First-principles data

- Co3Se4O10Cl2 (C2/m), neutral Se vacancy, 38-atom cell: PBE0 (remark: doubtful) theoretical widest gap near the Fermi level 2.004 eV
- Hf2Si (I4/mcm), Lu substituting for Hf, 1 in 16: SG4 density of states within about 0.4 eV of the Fermi level 0.540 states/eV per atom
- Y<sub>3</sub>Fe<sub>2</sub>Co<sub>6</sub>Ni (C2/m), neutral Fe vacancy (VFe), pure-element reservoirs, 36-atom supercell: SevenNet-0 (machine-learned potential) formation energy 1.08 eV
- Rb<sub>5</sub>ClI<sub>4</sub>(100) slab (Immm), 10.0 Å thick film: HSE06 theoretical smallest direct gap 4.439 eV
- YAgPb<sub>2</sub>S<sub>4</sub> (P2/m): PBEsol bulk modulus 70 GPa
- Ti2Nb2CN3 (P4/mmm), (110) surface, 4.3 Å film: PBEsol density of states within about 0.2 eV of the Fermi level 0.611 states/eV per atom
- HfTi<sub>3</sub>Se<sub>8</sub> (P-3m1): LAK density of states within about 0.4 eV of the Fermi level 0.205 states/eV per atom
- TiVAl2 (I4/mmm): HSE06 theoretical band gap 0.00 eV
- Pt<sub>4</sub>CuAl<sub>3</sub>(100) slab (Fmmm), 5.9 Å thick film: PBEsol (remark: doubtful) density of states within about 0.2 eV of the Fermi level 0.486 states/eV per atom
- CuAlSeTe (I2<sub>1</sub>2<sub>1</sub>2<sub>1</sub>), neutral Te vacancy (VTe), 32 atoms per supercell: r2SCAN mean outward shift of the defect site's first shell of neighbours 0.011 Å, largest shift of a host atom 0.676 Å
- Ba<sub>2</sub>Au<sub>4</sub>GaGe<sub>3</sub> (P-4m2), neutral H interstitial (H<sub>i</sub>), 30 atoms per supercell: HSE06 (remark: doubtful: the average over energy may be far from the value at the Fermi level itself, and can even change the other way) density of states within about 0.4 eV of the Fermi level 0.372 states/eV per atom
- PtPdS<sub>4</sub> (C2/m): HSE06+D3(BJ) volume 16.5 Å³ per atom